DFT results

According to r2SCAN meta-GGA, Au₂CaSi (P2₁/c) has a ΔHf of -0.60 eV/atom. At the r2SCAN meta-GGA level, Co₂CrTi₃ (P3̄m1) shows an average volume per atom of 13.4 Å^3/atom. At the RPA, on RPBE's structures level, a (0001)-oriented surface of SnV₂C MAX phase shows an adsorption energy of CO in the random phase approximation of -1.97 eV. At the r2SCAN meta-GGA level, rutile RuO₂ shows an elongation of the equilibrium morphology of 1.19, a flatness of the Wulff construction of 1, a relative area of the most exposed facet family in the Wulff construction of 55 %, a Wulff-shape surface energy Σγ_hkl A_hkl/ΣA_hkl of 1.41 J m⁻², an E_f of a 5 nm nanoparticle of -1.069 eV/atom and a particle sphericity from the Wulff construction of 0.89. At the HSE06 hybrid DFT level, BiCuO2 (P21/m) shows a calculated band gap Eg of 1.82 eV. At the r2SCAN+rVV10 level, InBiTe (P3̄m1) shows a magnetic moment of 0.00 μB per atom. According to r2SCAN meta-GGA, the (103) surface of Magnéli phase Ti6O11 (P-1) has an E_ads of CO (r2SCAN) of -1.095 eV. At the r2SCAN meta-GGA level, a (010)-oriented surface of VLiCs₂O₄ (Cmc2₁) shows a surface energy γ of 0.16 J m⁻². At the r2SCAN meta-GGA level, PdPrKO₃ (C2/m) (remark: 4f levels left out) shows a calculated band gap Eg of 0.82 eV. At the r2SCAN+rVV10 level, Cs4BaI6 (R-3c) shows a shear modulus μ of 6 GPa and a Young's modulus E of 15 GPa. At the r2SCAN meta-GGA level, a (104)-oriented surface of AgPt₄Fe₃ (P4/mmm) (slab: large) shows an energy of nitrogen adsorption with the regularized-restored SCAN (r²SCAN) functional of 0.08 eV, an energy of oxygen adsorption with the regularized-restored SCAN (r²SCAN) functional of -0.29 eV and a r²SCAN adsorption energy difference ΔE_N* − ΔE_O* of 0.37 eV. According to r2SCAN meta-GGA, TmAsS (Pnma) has an average volume per atom of 19.9 Å^3/atom. At the r2SCAN meta-GGA level, Al₁₆Ti₁₆Hf₁₅Sc (P3̄m1) shows a shear modulus μ of 76 GPa and a Young's modulus E of 186 GPa. According to the study of adsorption in HSE06 (starting from r2SCAN's structures), a (011̄2)-oriented surface of AgTlO₂ (R3̄m) (remark: at this coverage) has a HSE06 ΔE_ads(H) of -1.22 eV. At the r2SCAN+rVV10 level, NpI₃ (Cmcm) shows a magnetic moment of 0.00 μB per atom. According to r2SCAN meta-GGA, ordered Hg₀.₅Cd₀.₅Te (I4̄2d) has a shear modulus μ of 14 GPa and a Young's modulus E of 37 GPa.